Within PBE+D3(BJ), a sheet of HfSTe is found to have an a-axis lattice constant of 3.756 Å, an average nearest-neighbor distance of 2.651 Å and an out-of-plane distance between the outermost atoms of 3.218 Å. Within PBE+D3(BJ), In<sub>2</sub>Ga<sub>2</sub>SSe<sub>3</sub> (P3m1, #156) is found to have an a-axis lattice constant of 3.847 Å, a lattice constant c of 16.26 Å, a volumetric mass density of 5.085 g/cm^3, an average nearest-neighbor distance of 2.542 Å and an average distance from Ga to its 4 nearest neighbors of 2.505 Å. HfSSe (P3m1) was studied in PBE+D3(BJ), where its a-axis lattice constant equals 3.656 Å, its lattice constant c equals 5.925 Å, its volumetric mass density equals 7.010 g/cm^3, its average nearest-neighbor distance equals 2.579 Å and its average distance from Hf to its 6 nearest neighbors equals 2.601 Å. Within PBEsol, HgGeN<sub>2</sub> (P3m1, #156) is found to have an a-axis lattice constant of 3.272 Å, a lattice constant c of 5.923 Å, a volumetric mass density of 9.110 g/cm^3 and an average nearest-neighbor distance of 1.943 Å. ordered NiSi<sub>0.25</sub>Ge<sub>0.75</sub> (Pm, #6) was studied in PBE, where its a-axis lattice constant equals 5.352 Å, its lattice parameter b equals 3.443 Å, its lattice constant c equals 5.795 Å, its volumetric mass density equals 7.476 g/cm^3, its average nearest-neighbor distance equals 2.337 Å and its interaxial angle β in the conventional cell equals 90.00 deg. Within PBE+D3(BJ), a sheet of MnBi<sub>2</sub>Te<sub>4</sub> (two monolayers stacked with a 180° twist, tellurium above tellurium) is found to have an a-axis lattice constant of 4.250 Å, an average nearest-neighbor distance of 2.962 Å, an out-of-plane distance between the outermost atoms of 25.45 Å and a distance between the centres of the two layers of 14.61 Å. Within PBEsol, RbYF<sub>4</sub> (R-3m, #166) is found to have an a-axis lattice constant of 3.991 Å, a lattice constant c of 21.78 Å, a volumetric mass density of 4.151 g/cm^3, an average nearest-neighbor distance of 2.308 Å and an average distance from Rb to its 6 nearest neighbors of 2.745 Å. copper indium oxide (CuInO<sub>2</sub>) (P3m1, #156) was studied in PBE, where its a-axis lattice constant equals 3.477 Å, its lattice constant c equals 5.496 Å, its volumetric mass density equals 6.072 g/cm^3, its average nearest-neighbor distance equals 2.086 Å and its average distance from In to its 4 nearest neighbors equals 2.142 Å. Within PBE+D3(BJ), a sheet of PtSSe (bilayer, one layer rotated by 180°, S directly above Pt) is found to have an a-axis lattice constant of 3.628 Å, an average nearest-neighbor distance of 2.445 Å, an out-of-plane distance between the outermost atoms of 7.763 Å and a distance between the centres of the two layers of 5.194 Å. FeCoPt2B4 (Pm) was studied in LDA, where its a-axis lattice constant equals 3.817 Å, its lattice parameter b equals 3.020 Å, its lattice constant c equals 6.296 Å, its volumetric mass density equals 12.54 g/cm^3, its average nearest-neighbor distance equals 1.945 Å and its interaxial angle β in the conventional cell equals 90.13 deg. A sheet of CdBr2 (two layers, turned 180°, Br over Br) was studied in rev-vdW-DF2, where its a-axis lattice constant equals 3.997 Å, its average nearest-neighbor distance equals 2.800 Å, its out-of-plane distance between the outermost atoms equals 10.18 Å and its distance between the centres of the two layers equals 7.010 Å. Within PBE+D3(BJ), a sheet of NbSSe (two layers, parallel, Se over S) is found to have an a-axis lattice constant of 3.366 Å, an average nearest-neighbor distance of 2.508 Å, an out-of-plane distance between the outermost atoms of 9.805 Å and a distance between the centres of the two layers of 6.558 Å. A sheet of SnZnTe<sub>2</sub> (bilayer, parallel stacking, Te above a hollow site) was studied in r²SCAN+D3(BJ), where its a-axis lattice constant equals 4.272 Å, its average nearest-neighbor distance equals 2.706 Å, its out-of-plane distance between the outermost atoms equals 13.49 Å and its distance between the centres of the two layers equals 8.443 Å. A sheet of gallium(II) sulfide (GaS) was studied in r²SCAN+D3(BJ), where its a-axis lattice constant equals 3.575 Å, its average nearest-neighbor distance equals 2.327 Å and its out-of-plane distance between the outermost atoms equals 4.587 Å. A sheet of PbHgTe<sub>2</sub> (parallel-stacked bilayer, Te on top of Te) was studied in r²SCAN+D3(BJ), where its a-axis lattice constant equals 4.547 Å, its average nearest-neighbor distance equals 2.888 Å, its out-of-plane distance between the outermost atoms equals 14.76 Å and its distance between the centres of the two layers equals 9.394 Å. Within PBE+D3(BJ), a sheet of Bi<sub>2</sub>SeTe<sub>2</sub> (parallel-stacked bilayer, Te on top of Bi) is found to have an a-axis lattice constant of 4.264 Å, an average nearest-neighbor distance of 3.049 Å, an out-of-plane distance between the outermost atoms of 17.51 Å and a distance between the centres of the two layers of 10.25 Å.